amorphous In-Zn oxide (In:Zn = 1:5), O atom (neighbours Zn at 1.89 Å (which has 4 O), Zn at 1.97 Å (4 O), Zn at 1.98 Å (4 O), Zn at 2.05 Å (4 O)), defect-free, quenched sample 5
functional: r2SCAN meta-GGA
remark: not checked against measurements; a learned potential made the glass
initial-state O 1s core-level shift (CLS) from the mean O binding energy in the defect-free film: 0.07 eV

amorphous In-Ga-Zn oxide (In:Ga:Zn = 3:2:1), O atom (bonded to 2 In, 1 Ga and 1 Zn; to 1 In, 1 Ga and 1 Zn without the defect; 3.68 Å from the defect) at an O vacancy holding one H (charge -1; as H on metal; the missing O was bonded to 1 In, 1 Ga and 1 Zn; nearest metals Zn at 1.9 Å, Ga at 1.9 Å, In at 2.2 Å, Ga at 3.2 Å and In at 3.7 Å)
functional: r2SCAN meta-GGA
remark: not checked against measurements; a learned potential made the glass; metals trap two of the electrons, and in HSE06 such forms are almost never as stable as charge +1; without the cell's charged background, about 0.2 eV higher per unit of positive charge; with the core hole its sign may differ
initial-state O 1s core-level shift (CLS) from the mean O binding energy in the defect-free film: 0.52 eV
initial-state O 1s core-level binding energy shift relative to the same atom in the defect-free structure: 0.12 eV